{"compound": "cyclo[C(CHO)CHCHCHCH]* + O* → cyclo[C(CO)CHCHCHCH]* + OH* on Rh(100)", "method": "r2SCAN+rVV10//rev-vdW-DF2", "remark": "not checked against measurements", "ΔE_rxn (species adsorbed separately) [eV]": 0.11}
{"compound": "reaction Ir(cod)(Cp)* + O* → Ir(cyclo[CH2CH2CHCHCH2CHCHCH])(Cp)* + OH* on Ir(100)", "system": "cod: 1,5-cyclooctadiene", "method": "RPBE//rev-vdW-DF2", "remark": "this method puts whole depositions too far uphill; an adsorbate's ring lies on the surface, and has nearly left its metal", "ΔE_rxn (species adsorbed separately) [eV]": -1.72}